Calculated properties

PBEsol run on V5B12 [#191] finished: volume per atom = 7.6 Å³/atom
r2SCAN run on SrZnSi [#187] finished: ΔH_f = -0.49 eV atom⁻¹
HSE06 run on Ba20OTe19 [P-1] finished: calculated E_gap = 2.35 eV
r²SCAN+rVV10 run on LaTa3W3MoSe14 [P-6], (0001) surface finished: semilocal ionization energy = 3.29 eV, E_vac − E_CBM (semilocal DFT) = 2.26 eV
r2SCAN run on Mo3OS3 [R-3], (10-11) surface finished: ΔE_ads of undissociated H2O at the r²SCAN level = -1.01 eV
the study of adsorption in BEEF-vdW (on RPBE's structures) run on C54 niobium disilicide(311) surface [#70], slab: large finished: Bayesian error estimate σ for the adsorption energy of hydrogen (BEEF-vdW) = 0.06 eV
r²SCAN+rVV10 run on CsKAgNbS4 [#15] finished: electron effective mass = 3.93 m_e
r²SCAN+rVV10 run on La5Zn2O2 [#46] finished: shear modulus = 18 GPa, Young modulus = 48 GPa
r2SCAN run on PdPtGe [#119] finished: ρ_calc = 12.54 g/cm3, energy relative to competing phases = 41 meV atom⁻¹, cohesive energy of the solid = 5.00 eV atom⁻¹, total DOS at the Fermi energy = 0.26 per eV per atom
r2SCAN run on RbCr3O5 [#12] finished: magnetic moment = 0.33 Bohr magnetons per atom
r²SCAN+rVV10 run on Na4W5S20 [P1] finished: volume per atom = 22.5 Å³/atom
r2SCAN run on MoFeP [#129] finished: shear modulus = 131 GPa, Young modulus = 339 GPa
r2SCAN run on Sr5H2Si2O8(10-2) surface [#14] finished: surface energy γ = 0.79 J m-2
HSE06 run on In2Te2Se [#166] finished: calculated E_gap = 0.00 eV
HSEsol run on ZnBeSe2 [#31] finished: calculated E_gap = 3.43 eV
r2SCAN run on Mg6Cd4Ti8O9 [#164] finished: maximum local moment m_max = 0.37 Bohr magnetons, μ_0M = 0.00 T, modulus of the electron spin polarization P(E_F) = 0.00 %, FM stabilisation energy against the most favourable competing order = -5 meV per magnetic atom
r2SCAN run on Sc2ON(105) surface [#141] finished: electron work function = 2.20 eV
r²SCAN+rVV10 run on As2Te3 (arsenic(III) telluride) [#5] finished: ΔH_f = 0.04 eV atom⁻¹ [lab value: As2Te3 (monoclinic, C2/m): formation enthalpy = -37.7 kJ/mol (298.15 K)]
r2SCAN run on Pt5In3 [#65] finished: ΔH_f = -0.51 eV atom⁻¹
r2SCAN run on ZnTa2O4 [#194] finished: ρ_calc = 9.72 g/cm3, energy relative to competing phases = 251 meV atom⁻¹, cohesive energy of the solid = 6.36 eV atom⁻¹
r2SCAN run on MgIrZn [#74], V_Mg^{0}, Mg-rich growth conditions finished: formation enthalpy = 2.37 eV
r2SCAN run on CsPaO3 [#227] finished: degree of elongation of the equilibrium particle shape = 1, ECS flatness = 1, Wulff area fraction of the main facet family = 87 %, average surface energy of the equilibrium crystal shape = 0.78 J m-2, nanoparticle formation energy (size 5 nm) = -3.177 eV atom⁻¹, sphericity of the Wulff shape = 0.93
r2SCAN run on Sc4CuAu3(110) surface [#229] finished: surface energy γ = 1.28 J m-2
r2SCAN run on FeGaN2 [#122] finished: bulk modulus K = 185 GPa